compound, symmetry, theory, C–H nearest-neighbor distance [Å], C–O nearest-neighbor distance [Å], minimum C–C interatomic distance [Å], C–F nearest-neighbor distance [Å]
C17H17FO2, P-1, r2SCAN+rVV10, 1.08, 1.22, 1.33, 1.36